Relaxed structures from a DFT study of a Si dangling bond (backed by two C and one O) near the interface of SiO2 on 3C-SiC(001)

They can include metastable forms and reference structures, such as a clean host or a free molecule. Learned potentials proposed many of the starting structures, and made any amorphous part.

A reaction's end (C78FH3O73Si115), relaxed in r2SCAN:
270
Lattice="11.1075 0 0 0 11.1075 0 -0.1106 0.0159 25.7535" pbc="T T T"
O 3.433 0.272 -0.003
O 9.461 7.992 0.013
O 4.936 9.2 0.019
Si 0.569 4.378 0.493
Si 3.503 5.713 0.483
Si 7.89 4.889 0.555
Si 5.769 7.932 0.603
Si 8.605 9.251 0.597
Si 2.711 1.566 0.671
Si 10.985 0.107 0.816
Si 6.662 1.001 0.755
Si 9.381 2.44 0.817
Si 5.155 3.36 0.828
Si 10.229 6.852 0.832
Si 1.482 8.865 0.756
Si 4.185 10.296 0.899
C 2.068 5.065 1.558
C 4.603 6.841 1.608
C 6.469 4.298 1.735
C 7.196 8.57 1.67
C 1.262 0.941 1.763
C 8.039 1.681 1.848
C 3.821 2.526 1.826
C 10.64 3.428 1.766
C 8.917 5.936 1.765
C 0.397 7.759 1.81
C 9.704 10.263 1.778
C 5.497 0.047 1.879
C 2.865 9.448 1.865
Si 2.916 3.841 2.795
Si 5.526 5.586 2.763
Si 1.266 6.403 2.776
Si 8.029 7.252 2.797
Si 3.75 8.096 2.813
Si 8.875 0.408 2.9
Si 0.41 2.193 2.861
Si 7.246 3.015 2.896
Si 9.783 4.693 2.872
Si 10.595 9 2.889
Si 6.373 9.837 2.858
Si 2.062 10.744 2.92
Si 4.652 1.299 2.954
C 10.207 1.299 3.934
C 4.221 4.723 3.87
C 11.08 5.568 3.91
C 6.762 6.432 3.911
C 2.511 7.238 3.916
C 9.311 8.111 3.925
C 5.061 8.96 3.908
C 3.354 0.453 4.005
C 5.943 2.174 3.984
C 1.668 3.028 3.957
C 8.514 3.86 3.978
C 0.771 9.866 3.966
C 7.622 10.666 3.989
Si 11.041 0.03 5.048
Si 9.359 2.573 5.044
Si 5.065 3.457 5.021
Si 0.809 4.298 5.031
Si 7.632 5.153 5.02
Si 3.371 5.982 5.004
Si 10.2 6.842 5.005
Si 5.915 7.698 5.016
Si 1.647 8.547 5.008
Si 8.479 9.388 5.045
Si 4.214 10.248 5.032
Si 6.781 0.864 5.054
Si 2.505 1.744 5.059
C 5.492 0.003 6.129
C 1.22 0.882 6.137
C 8.072 1.717 6.123
C 3.792 2.596 6.13
C 10.637 3.438 6.131
C 6.348 4.304 6.108
C 2.089 5.145 6.115
C 8.92 5.998 6.113
C 4.635 6.847 6.106
C 0.368 7.7 6.099
C 7.196 8.542 6.128
C 2.925 9.402 6.112
C 9.767 10.258 6.119
Si 8.92 0.431 7.205
Si 4.641 1.297 7.21
Si 0.372 2.156 7.228
Si 7.208 3.01 7.188
Si 2.932 3.869 7.214
Si 9.771 4.718 7.211
Si 5.489 5.575 7.197
Si 1.225 6.426 7.197
Si 8.065 7.272 7.215
Si 3.775 8.126 7.201
Si 10.631 8.982 7.199
Si 6.352 9.831 7.216
Si 2.071 10.695 7.211
C 3.347 0.447 8.308
C 10.194 1.28 8.3
C 5.936 2.155 8.278
C 1.654 3.018 8.318
C 8.485 3.849 8.289
C 4.209 4.727 8.29
C 11.059 5.578 8.302
C 6.768 6.413 8.289
C 2.487 7.289 8.292
C 9.365 8.133 8.298
C 5.055 8.982 8.297
C 0.789 9.838 8.301
C 7.652 10.684 8.292
Si 6.806 0.87 9.356
Si 2.501 1.738 9.406
Si 9.337 2.556 9.377
Si 5.076 3.44 9.359
Si 0.796 4.301 9.403
Si 7.618 5.127 9.368
Si 3.336 6.009 9.37
Si 10.218 6.862 9.4
Si 5.914 7.695 9.372
Si 1.633 8.563 9.401
Si 8.522 9.414 9.391
Si 4.2 10.265 9.387
Si 11.037 11.108 9.403
C 5.518 0.031 10.409
C 8.912 5.984 10.42
C 7.235 8.539 10.423
C 1.19 0.869 10.485
C 8.083 1.69 10.483
C 3.81 2.62 10.465
C 10.608 3.41 10.462
C 6.342 4.26 10.471
C 2.066 5.192 10.494
C 4.604 6.847 10.451
C 0.381 7.735 10.543
C 2.895 9.411 10.498
C 9.788 10.258 10.546
Si 6.38 9.841 11.446
Si 4.687 1.312 11.499
Si 2.95 3.93 11.548
Si 9.72 4.693 11.493
Si 5.462 5.57 11.521
Si 8.079 7.249 11.51
Si 8.931 0.431 11.646
Si 0.343 2.143 11.578
Si 7.216 2.952 11.556
Si 3.758 8.113 11.57
Si 2.047 10.721 11.577
Si 1.217 6.457 11.652
Si 10.638 8.991 11.694
C 3.389 0.494 12.525
C 6.76 6.419 12.528
C 5.098 9.019 12.48
C 1.684 3.029 12.566
C 8.451 3.848 12.61
C 10.963 5.545 12.584
C 7.62 10.621 12.619
C 5.975 2.091 12.689
C 4.206 4.765 12.7
C 9.337 8.043 12.715
C 10.166 1.327 12.832
C 0.796 9.917 12.833
C 2.501 7.277 12.858
Si 0.689 4.224 13.521
Si 5.992 7.782 13.517
Si 4.244 10.296 13.502
Si 2.66 1.822 13.606
Si 7.468 5.081 13.61
Si 6.633 0.621 13.734
Si 5.078 3.429 13.667
Si 8.366 9.283 13.734
Si 9.382 2.785 13.832
Si 9.925 6.574 13.768
Si 1.865 8.764 13.879
Si 0.187 0.267 13.966
Si 3.641 6.12 13.969
O 3.849 2.619 14.433
O 10.712 3.495 14.436
O 6.271 4.285 14.434
O 4.875 7.096 14.401
O 3.176 9.557 14.425
O 5.324 11.041 14.418
O 1.537 1.066 14.478
F 1.64 4.949 14.539
O 8.611 5.85 14.451
O 7.1 8.515 14.452
H 9.232 9.775 14.791
O 7.527 0.597 15.081
O 10.792 6.655 15.106
O 8.521 2.795 15.227
O 1.208 8.583 15.341
O 10.661 0.056 15.463
O 3.512 5.667 15.545
Si 7.891 1.669 16.219
Si 0.476 7.474 16.224
Si 10.577 0.758 16.932
O 0.256 2.169 16.948
Si 2.749 5.527 16.948
O 2.208 4.008 17.021
H 5.94 9.575 16.959
O 6.576 2.046 17.064
O 1.494 6.548 17.05
O 9.01 1.083 17.203
O 10.55 8.166 17.212
Si 1.211 3.079 17.869
O 5.983 9.565 17.918
O 5.709 4.267 17.973
O -0.028 10.907 18.129
O 3.706 5.877 18.21
O 6.124 6.906 18.209
Si 6.083 2.765 18.431
O 8.289 8.333 18.402
Si 9.803 7.872 18.605
O 2.135 2.007 18.655
Si 5.241 5.646 18.673
Si 6.707 8.34 18.683
O 0.329 4.069 18.804
O 9.836 6.277 18.911
O 4.794 2.031 19.134
O 7.368 2.819 19.415
Si 10.623 10.467 19.624
Si 10.575 5.08 19.717
O 10.547 8.834 19.702
Si 3.292 2.172 19.762
O 9.119 10.998 19.871
O 3.123 3.664 20.342
O 5.481 5.471 20.261
O 6.484 8.573 20.275
O 9.486 4.137 20.456
O 0.467 0.076 20.719
O 0.43 5.905 20.725
Si 8.192 3.208 20.755
O 6.68 0.029 20.88
O 2.077 8.222 20.861
O 2.884 1.185 20.985
O 4.323 9.745 21.11
Si 8.267 0.276 21.178
Si 5.926 9.734 21.258
Si 1.568 6.776 21.439
O 8.581 1.829 21.512
O 2.93 5.909 21.492
O 7.226 4.039 21.726
Si 5.932 4.981 21.73
Si 1.601 0.55 21.775
Si 3.209 4.361 21.791
Si 3.033 9.126 21.852
O 4.696 4.162 22.379
O 8.726 10.386 22.397
O 2.159 10.327 22.487
O 6.28 6.251 22.628
O 2.116 3.832 22.831
O 6.336 9.48 22.815
O 1.004 1.544 22.933
O 1.139 7.025 22.995
O 3.486 8.179 23.088
O 8.208 7.8 23.327
Si 7.873 9.392 23.36
Si 1.455 2.809 23.866
Si 7.112 6.739 23.897
Si 2.391 7.371 23.966
O 2.974 6.083 24.704
O 0.38 3.58 24.808
O 7.715 5.587 24.834
O 6.068 7.37 24.931
O 8.088 9.878 24.89
O 2.47 2.41 25.048
O 1.987 8.232 25.22
H 7.036 0.234 25.412
O 10.052 1.27 25.738
O 5.762 2.222 25.716
O 8.503 3.561 25.706
O 4.34 4.511 25.72
O 10.879 5.771 25.691
O 0.522 10.072 25.749

A reaction's end (C78FH4O73Si115, net moment 1 μB), relaxed in HSE06:
271
Lattice="11.1075 0 0 0 11.1075 0 -0.1106 0.0159 25.7535" pbc="T T T"
O 3.443 0.264 0.026
O 10.17 1.256 0.013
O 9.47 7.995 0.035
O 4.943 9.195 0.047
O 0.638 10.058 0.026
Si 0.578 4.379 0.509
Si 3.51 5.712 0.51
Si 7.891 4.886 0.565
Si 5.774 7.925 0.62
Si 8.604 9.246 0.612
Si 2.716 1.556 0.692
Si 10.989 0.107 0.843
Si 6.671 1.002 0.779
Si 9.388 2.442 0.84
Si 5.159 3.355 0.85
Si 1.484 8.867 0.779
Si 10.233 6.853 0.852
Si 4.195 10.29 0.925
C 2.073 5.064 1.577
C 4.61 6.837 1.629
C 6.475 4.297 1.75
C 7.2 8.563 1.687
C 1.269 0.938 1.785
C 3.824 2.522 1.844
C 10.65 3.429 1.782
C 8.918 5.935 1.776
C 0.401 7.758 1.831
C 9.704 10.261 1.794
C 5.507 0.045 1.899
C 8.046 1.685 1.869
C 2.871 9.444 1.887
Si 2.921 3.84 2.81
Si 5.532 5.584 2.778
Si 1.271 6.4 2.79
Si 8.033 7.249 2.81
Si 3.758 8.092 2.83
Si 8.88 0.407 2.916
Si 0.417 2.193 2.877
Si 7.252 3.017 2.911
Si 9.788 4.693 2.883
Si 10.597 8.999 2.903
Si 6.381 9.832 2.872
Si 2.068 10.742 2.937
Si 4.658 1.297 2.97
C 10.214 1.299 3.944
C 4.228 4.721 3.882
C 11.085 5.567 3.921
C 6.768 6.429 3.924
C 2.517 7.235 3.929
C 9.315 8.108 3.936
C 5.068 8.957 3.92
C 3.36 0.451 4.018
C 5.95 2.173 3.996
C 1.675 3.028 3.97
C 8.521 3.86 3.99
C 0.775 9.864 3.978
C 7.629 10.664 4.001
Si 5.073 3.456 5.03
Si 0.814 4.298 5.04
Si 7.639 5.153 5.03
Si 3.377 5.98 5.013
Si 10.205 6.841 5.013
Si 5.922 7.696 5.025
Si 1.653 8.545 5.016
Si 4.221 10.245 5.041
Si 11.047 0.029 5.057
Si 6.788 0.863 5.062
Si 2.512 1.744 5.069
Si 9.366 2.573 5.052
Si 8.485 9.387 5.054
C 1.226 0.882 6.141
C 8.08 1.715 6.13
C 3.8 2.595 6.136
C 10.643 3.437 6.136
C 6.357 4.302 6.116
C 2.095 5.144 6.122
C 8.926 5.998 6.12
C 4.642 6.845 6.113
C 0.372 7.7 6.105
C 7.203 8.54 6.134
C 2.93 9.4 6.117
C 9.772 10.258 6.125
C 5.5 11.109 6.134
Si 8.928 0.43 7.21
Si 4.649 1.295 7.212
Si 0.378 2.155 7.23
Si 7.218 3.007 7.193
Si 2.939 3.867 7.216
Si 9.778 4.717 7.215
Si 5.498 5.573 7.2
Si 1.23 6.426 7.199
Si 8.073 7.273 7.218
Si 3.782 8.125 7.202
Si 10.635 8.983 7.202
Si 6.361 9.83 7.218
Si 2.076 10.694 7.21
C 3.354 0.446 8.302
C 10.202 1.28 8.302
C 5.948 2.149 8.28
C 1.659 3.018 8.314
C 8.496 3.847 8.293
C 4.219 4.725 8.289
C 11.062 5.579 8.303
C 6.779 6.411 8.29
C 2.492 7.29 8.29
C 9.368 8.135 8.301
C 5.064 8.98 8.294
C 0.793 9.842 8.299
C 7.661 10.681 8.296
Si 6.816 0.864 9.36
Si 2.505 1.734 9.397
Si 9.35 2.556 9.38
Si 5.089 3.436 9.352
Si 0.803 4.301 9.398
Si 7.633 5.127 9.368
Si 3.343 6.008 9.36
Si 10.22 6.865 9.399
Si 5.925 7.693 9.366
Si 1.635 8.568 9.392
Si 8.528 9.414 9.396
Si 4.206 10.265 9.377
Si 11.045 11.11 9.405
C 5.525 0.018 10.407
C 3.817 2.611 10.443
C 8.922 5.983 10.429
C 4.613 6.849 10.436
C 7.242 8.532 10.425
C 1.197 0.875 10.482
C 8.098 1.686 10.485
C 10.623 3.412 10.463
C 6.36 4.257 10.463
C 2.072 5.193 10.479
C 0.377 7.745 10.528
C 2.901 9.419 10.48
C 9.795 10.262 10.551
Si 4.69 1.307 11.478
Si 7.237 2.952 11.548
Si 2.959 3.918 11.518
Si 9.751 4.693 11.501
Si 5.473 5.566 11.495
Si 8.084 7.247 11.519
Si 3.759 8.12 11.537
Si 6.38 9.822 11.45
Si 0.362 2.159 11.588
Si 1.215 6.467 11.619
Si 2.054 10.724 11.566
Si 8.942 0.435 11.655
Si 10.639 8.995 11.695
C 3.402 0.487 12.515
C 6.756 6.41 12.527
C 5.091 8.991 12.488
C 1.715 3.027 12.556
C 8.48 3.841 12.614
C 4.211 4.759 12.649
C 10.993 5.563 12.577
C 7.618 10.612 12.612
C 5.973 2.096 12.653
C 9.34 8.046 12.733
C 10.193 1.344 12.841
C 2.493 7.305 12.785
C 0.804 9.926 12.82
Si 5.946 7.731 13.541
Si 4.247 10.286 13.498
Si 2.682 1.823 13.589
Si 5.085 3.431 13.629
Si 0.841 4.317 13.574
Si 7.482 5.076 13.589
Si 6.621 0.637 13.687
Si 8.331 9.268 13.745
Si 9.471 2.824 13.837
Si 3.559 6.115 13.826
Si 9.951 6.563 13.763
Si 1.863 8.766 13.855
Si 0.213 0.276 13.961
O 3.872 2.624 14.412
O 10.797 3.561 14.435
O 6.286 4.267 14.404
O 8.629 5.84 14.436
O 4.824 6.988 14.411
O 7.062 8.483 14.45
O 3.176 9.544 14.419
O 5.34 11.034 14.399
O 1.562 1.071 14.469
H 9.161 9.776 14.827
O 7.546 0.712 14.993
O 10.848 6.572 15.097
O 8.637 2.839 15.275
O 3.017 5.634 15.272
O 1.173 8.563 15.296
O 10.684 0.054 15.454
Si 7.903 1.694 16.199
Si 0.445 7.477 16.215
H 8.965 4.131 16.388
Si 2.631 5.534 16.837
Si 10.555 0.742 16.926
O 2.073 4.029 16.921
O 6.579 2.064 17.023
O 0.18 2.177 16.981
H 5.899 9.564 16.951
O 1.457 6.611 17.112
O 8.976 1.014 17.165
F 8.877 4.494 17.245
O 10.482 8.161 17.167
Si 1.162 3.097 17.86
O 5.97 9.577 17.905
O 5.754 4.263 17.99
O 3.752 5.839 17.958
O -0.047 10.916 18.133
O 6.102 6.93 18.166
Si 6.095 2.75 18.413
O 8.269 8.339 18.409
O 2.149 2.052 18.596
Si 5.233 5.655 18.602
Si 9.786 7.888 18.597
Si 6.689 8.35 18.671
O 0.365 4.098 18.844
O 9.855 6.322 18.967
O 4.785 2.033 19.09
O 7.366 2.731 19.404
Si 10.603 10.488 19.629
Si 3.288 2.178 19.725
Si 10.558 5.086 19.731
O 10.534 8.861 19.674
O 9.109 11.025 19.906
O 5.39 5.544 20.213
O 3.124 3.655 20.337
O 6.458 8.572 20.26
O 9.478 4.104 20.426
O 0.455 0.089 20.717
Si 8.173 3.2 20.723
O 0.384 5.881 20.794
O 6.66 0.013 20.899
O 2.866 1.178 20.93
O 2.033 8.207 20.896
O 4.306 9.713 21.119
Si 8.239 0.287 21.207
Si 5.909 9.716 21.262
O 8.522 1.845 21.547
O 2.892 5.899 21.488
Si 1.53 6.76 21.476
O 7.197 4.104 21.609
Si 5.905 5.039 21.663
Si 1.6 0.561 21.756
Si 3.206 4.359 21.78
Si 3.007 9.116 21.86
O 4.704 4.196 22.34
O 8.699 10.395 22.424
O 2.156 10.342 22.472
O 6.28 6.266 22.61
O 6.326 9.454 22.814
O 1.019 1.557 22.92
O 2.153 3.819 22.851
O 1.129 7.005 23.037
O 3.457 8.181 23.102
O 8.2 7.794 23.35
Si 7.856 9.383 23.375
Si 1.469 2.805 23.875
Si 7.098 6.729 23.901
Si 2.383 7.368 23.994
O 2.99 6.097 24.738
O 0.405 3.59 24.82
O 7.69 5.57 24.839
O 6.065 7.36 24.947
O 8.063 9.863 24.909
O 2.463 2.381 25.063
O 1.975 8.232 25.242
H 7.064 0.237 25.441
O 5.768 2.219 25.741
O 8.513 3.562 25.727
O 4.337 4.505 25.748
O 10.884 5.769 25.717

A reaction's end (C78FH4O73Si115, net moment 1 μB), relaxed in HSE06:
271
Lattice="11.1075 0 0 0 11.1075 0 -0.1106 0.0159 25.7535" pbc="T T T"
O 3.441 0.265 0.021
O 10.168 1.255 0.01
O 9.462 7.99 0.031
O 4.937 9.193 0.044
O 0.634 10.06 0.021
Si 0.574 4.379 0.515
Si 3.51 5.709 0.511
Si 7.893 4.883 0.573
Si 5.773 7.93 0.626
Si 8.606 9.248 0.611
Si 2.716 1.556 0.692
Si 10.986 0.108 0.842
Si 6.667 0.998 0.78
Si 9.385 2.439 0.84
Si 5.159 3.353 0.848
Si 1.478 8.865 0.773
Si 10.229 6.851 0.852
Si 4.191 10.29 0.923
C 2.071 5.062 1.575
C 4.609 6.835 1.626
C 6.474 4.295 1.748
C 7.2 8.568 1.686
C 1.268 0.938 1.781
C 3.824 2.521 1.841
C 10.647 3.427 1.781
C 8.918 5.933 1.779
C 0.399 7.757 1.826
C 9.703 10.26 1.792
C 5.502 0.043 1.897
C 8.043 1.681 1.867
C 2.867 9.44 1.879
Si 2.919 3.837 2.81
Si 5.531 5.581 2.779
Si 1.268 6.399 2.79
Si 8.032 7.249 2.812
Si 3.755 8.091 2.828
Si 8.878 0.404 2.916
Si 0.415 2.19 2.877
Si 7.25 3.013 2.912
Si 9.786 4.69 2.886
Si 10.596 8.997 2.903
Si 6.378 9.832 2.874
Si 2.065 10.739 2.934
Si 4.655 1.295 2.97
C 10.212 1.295 3.942
C 4.225 4.719 3.878
C 11.084 5.565 3.919
C 6.766 6.427 3.92
C 2.515 7.233 3.926
C 9.314 8.106 3.934
C 5.065 8.954 3.917
C 3.357 0.447 4.015
C 5.947 2.17 3.994
C 1.673 3.024 3.967
C 8.518 3.857 3.988
C 0.774 9.861 3.974
C 7.627 10.662 4
Si 9.364 2.569 5.05
Si 5.069 3.453 5.027
Si 0.812 4.294 5.037
Si 7.636 5.15 5.027
Si 3.375 5.977 5.011
Si 10.204 6.838 5.011
Si 5.92 7.693 5.023
Si 1.652 8.542 5.013
Si 4.218 10.242 5.039
Si 11.046 0.025 5.055
Si 6.785 0.86 5.061
Si 2.509 1.739 5.067
Si 8.484 9.383 5.053
C 1.224 0.876 6.141
C 8.077 1.712 6.127
C 3.797 2.591 6.132
C 10.641 3.433 6.133
C 6.352 4.3 6.111
C 2.094 5.14 6.118
C 8.925 5.993 6.117
C 4.639 6.842 6.11
C 0.372 7.695 6.102
C 7.201 8.536 6.132
C 2.929 9.396 6.115
C 9.772 10.252 6.122
C 5.497 11.105 6.132
Si 8.925 0.425 7.206
Si 4.645 1.291 7.211
Si 0.376 2.151 7.231
Si 7.211 3.005 7.19
Si 2.937 3.863 7.215
Si 9.777 4.712 7.214
Si 5.494 5.569 7.2
Si 1.23 6.421 7.198
Si 8.071 7.267 7.218
Si 3.78 8.12 7.203
Si 10.636 8.976 7.202
Si 6.357 9.824 7.218
Si 2.076 10.687 7.214
C 3.353 0.441 8.305
C 10.199 1.273 8.297
C 5.941 2.148 8.276
C 1.659 3.013 8.313
C 8.489 3.844 8.286
C 4.213 4.722 8.289
C 11.064 5.574 8.299
C 6.775 6.407 8.289
C 2.492 7.282 8.291
C 9.371 8.126 8.299
C 5.061 8.975 8.295
C 0.794 9.829 8.301
C 7.658 10.677 8.29
Si 6.81 0.863 9.345
Si 5.081 3.434 9.346
Si 2.506 1.733 9.391
Si 9.343 2.551 9.361
Si 0.8 4.295 9.387
Si 7.625 5.12 9.358
Si 3.339 6.002 9.36
Si 10.226 6.856 9.391
Si 5.923 7.689 9.363
Si 1.638 8.554 9.392
Si 8.528 9.407 9.381
Si 4.203 10.257 9.375
Si 11.041 11.1 9.39
C 5.522 0.023 10.401
C 10.615 3.405 10.45
C 8.923 5.974 10.418
C 4.61 6.84 10.443
C 7.243 8.531 10.418
C 1.195 0.865 10.473
C 8.091 1.683 10.476
C 3.813 2.614 10.457
C 6.349 4.253 10.464
C 2.067 5.185 10.49
C 0.385 7.723 10.546
C 2.899 9.404 10.489
C 9.795 10.249 10.542
Si 6.385 9.832 11.435
Si 4.69 1.304 11.483
Si 7.213 2.942 11.536
Si 2.96 3.926 11.532
Si 9.732 4.679 11.483
Si 5.471 5.564 11.506
Si 8.089 7.241 11.502
Si 8.931 0.418 11.63
Si 0.345 2.141 11.558
Si 1.226 6.447 11.649
Si 3.765 8.107 11.553
Si 2.053 10.716 11.56
Si 10.642 8.983 11.69
C 3.395 0.481 12.513
C 6.769 6.41 12.517
C 5.103 9.007 12.47
C 1.693 3.011 12.552
C 8.458 3.844 12.597
C 10.964 5.526 12.604
C 7.623 10.616 12.609
C 5.975 2.085 12.671
C 4.209 4.765 12.69
C 9.345 8.033 12.713
C 10.178 1.321 12.816
C 2.509 7.272 12.846
C 0.805 9.917 12.817
Si 0.732 4.216 13.478
Si 6.009 7.778 13.501
Si 4.248 10.282 13.489
Si 2.68 1.806 13.582
Si 5.082 3.421 13.641
Si 7.465 5.075 13.594
Si 6.624 0.615 13.705
Si 8.372 9.282 13.714
Si 9.322 2.722 13.76
Si 9.917 6.568 13.768
Si 1.875 8.764 13.85
Si 0.204 0.258 13.934
Si 3.664 6.139 13.934
O 3.856 2.613 14.417
O 6.279 4.264 14.421
O 8.613 5.822 14.45
O 4.904 7.085 14.399
O 7.113 8.511 14.44
O 3.181 9.548 14.421
O 5.327 11.029 14.405
O 1.538 1.083 14.467
O 10.729 3.442 14.498
F 1.577 4.823 14.64
H 9.23 9.785 14.778
O 7.514 0.628 15.061
O 10.778 6.631 15.119
O 8.566 2.794 15.214
O 1.181 8.588 15.295
O 10.665 0.113 15.448
H 10.975 3.107 15.413
O 3.454 5.707 15.503
Si 7.874 1.69 16.198
Si 0.463 7.494 16.201
O 0.232 2.293 16.84
Si 10.569 0.817 16.904
Si 2.754 5.596 16.935
H 5.904 9.528 16.921
O 6.572 2.084 17.044
O 2.214 4.076 17.067
O 1.493 6.603 17.052
O 9.011 1.141 17.186
O 10.538 8.197 17.182
Si 1.196 3.149 17.873
O 5.955 9.548 17.878
O 5.688 4.283 17.987
O -0.019 11.041 18.137
O 3.737 5.95 18.17
O 6.175 6.904 18.205
Si 6.052 2.774 18.418
O 8.29 8.389 18.389
O 2.071 2.034 18.636
Si 9.801 7.923 18.582
Si 5.252 5.677 18.672
Si 6.708 8.359 18.666
O 0.27 4.104 18.781
O 9.829 6.334 18.915
O 4.743 2.03 19.07
O 7.319 2.807 19.42
O 10.559 8.902 19.646
Si 10.612 10.532 19.614
Si 3.257 2.168 19.731
Si 10.533 5.117 19.718
O 9.104 11.033 19.876
O 3.106 3.648 20.336
O 5.463 5.515 20.262
O 6.475 8.595 20.252
O 9.438 4.154 20.416
O 0.446 0.111 20.725
Si 8.157 3.217 20.744
O 0.395 5.905 20.741
O 6.664 0.03 20.891
O 2.864 1.168 20.939
O 2.05 8.209 20.88
O 4.314 9.719 21.121
Si 8.247 0.287 21.19
Si 5.917 9.73 21.261
O 8.549 1.846 21.511
O 2.899 5.889 21.468
Si 1.547 6.762 21.457
O 7.207 4.066 21.706
Si 5.919 5.011 21.727
Si 1.595 0.559 21.772
Si 3.198 4.351 21.783
Si 3.015 9.115 21.858
O 4.69 4.173 22.355
O 8.709 10.394 22.401
O 2.149 10.331 22.469
O 6.276 6.255 22.649
O 2.131 3.82 22.841
O 6.338 9.469 22.809
O 1.018 1.554 22.93
O 1.134 6.991 23.014
O 3.456 8.171 23.095
O 8.206 7.798 23.334
Si 7.869 9.389 23.371
Si 1.465 2.807 23.884
Si 7.115 6.737 23.92
Si 2.377 7.362 23.989
O 2.987 6.097 24.736
O 0.401 3.59 24.823
O 7.707 5.576 24.849
O 8.083 9.87 24.898
O 6.084 7.379 24.953
O 2.469 2.385 25.06
O 1.949 8.233 25.222
H 7.054 0.227 25.443
O 5.767 2.216 25.738
O 8.51 3.56 25.726
O 4.337 4.503 25.743
O 10.88 5.768 25.715
